Computed values

formula  space group  theory  remark  magnetization M [μB/atom]
Cs4H10Mg3  I4/mmm, No. 139  r2SCAN+rVV10  -  0.00
N4ScTi3  Cmmm, No. 65  r2SCAN  -  0.00
Al3Mo8N16  R-3m, No. 166  r2SCAN  -  0.00
Li2CaMgGa2N4  Pc  HSEsol  -  0.00
pyrite-type magnesium ditelluride  Pa-3, No. 205  HSEsol  -  0.00
B66Ba13  Amm2, No. 38  r2SCAN+rVV10  -  0.00
O48Sb31Tl  P1, No. 1  r2SCANh  -  0.00
AlBaNdO4  P212121, No. 19  r2SCAN  4f moments left out  0.00
GaNNb2  Cmcm, No. 63  r2SCAN  -  0.00
CISc2  P63/mmc, No. 194  r2SCAN  -  0.00
La2Sc2SnSiO  C2/m  r2SCAN  -  0.24
CaK2O4Ti  Pbcm, No. 57  r2SCAN+rVV10  -  0.00
half-Heusler PtSnTi  -  r2SCAN  -  0.00
NaSr4Ni4PtCu2  P-3m1  r2SCAN+rVV10  -  0.00
CaMgTe2  I-42d, No. 122  HSE06  -  0.00
Au5Hg2Mg4  I4/mmm, No. 139  r2SCAN  -  0.00